DFT results

- hafnium zirconate (space group Pc), Ta<sub>Hf</sub>–La<sub>Hf</sub> complex, polar o-phase, (001) planes stacked Hf/Zr/Hf/Zr, q = +1, spin state S = 1/2, local symmetry ~C1: DD-PBE0 on HSE06 geometries (remark: a lower, rearranged state exists) total net spin on hafnium atoms -0.02 electrons, total net spin on lanthanum atoms 0.03 electrons, total net spin on oxygen atoms 0.99 electrons, total net spin on tantalum atoms 0.00 electrons, total net spin on zirconium atoms -0.01 electrons